Simulation summary

Within HISS, N on O's site near the interface of SiO2 on Si3N4 (1.4 Å into the amorphous SiO2 from interface 2, at a site bonded to 2 Si) (remark: one site in one model; the same calculation in HSE06 missed its lab check) is found to have a Fermi level above the amorphous Si3N4 VBM at which charge states +1 and 0 have equal formation energy of 0.50 eV and a Fermi level above the amorphous Si3N4 VBM at which charge states 0 and -1 have equal formation energy of 1.77 eV.